Computed values

monoclinic HfO2, substitutional Pb impurity at the Hf site (Pb_Hf), charge +1, spin 1/2, about C1 symmetry, nucleus: Hf with 7 O at 2.04 to 2.22 Å, 2.17 Å from the atom with the most spin by r2SCAN on HSE06 geometries (remark: the isotropic part lacks core polarization) → A_iso(¹⁷⁷Hf) -14.9 MHz, dipolar ¹⁷⁷Hf hyperfine coupling constant T (A∥ = a_iso + 2T) -0.48 MHz
fluorinated anatase TiO2(101), with 5.2 terminal F and 5.2 bridging F per nm², C atom (bonded to H and 2 C; one of 3 alike) of intact adsorbed pyridine, coverage 0.86 per nm² by r2SCAN ΔSCF on r2SCAN+rVV10 geometries (remark: its lab check passed, but had no case like this) → C 1s core-level binding energy (CLBE, from the surface's pre-adsorption vacuum level, aligned to one measured peak) 291.52 eV
B impurity at the coincidence-matched Ru(0001)/bilayer-graphene heterointerface, interfacial area of 0.82 nm² per solute, 13:16 surface-cell matching, rotated 13.9°, strains of -1% and -1% applied to the graphene by rev-vdW-DF2 (remark: not checked against measurements; an idealized interface, with no sites tried inside the graphene) → min E_seg vs. interstitial solute in bulk Ru (E_seg < 0: segregation favored) -0.66 eV
hydrogen-passivated (2×1) reconstruction of the germanium (001) surface, outside the reaction site, reaction Si2Cl6(g) → Si2Cl5* + Cl* (dissociative adsorption) at the two atoms of one dimer (bare Ge and bare Ge), A = 2.56 nm² per surface cell by r2SCAN+rVV10 → R(Si-Ge) in the transition-state geometry, new bond 2.88 Å, R(Cl-Ge) in the transition-state geometry, new bond 4.41 Å, d(Si–Cl) at the TS (bond cleaved) 2.08 Å, lower bound on the magnitude of the imaginary frequency at the transition state 51 cm⁻¹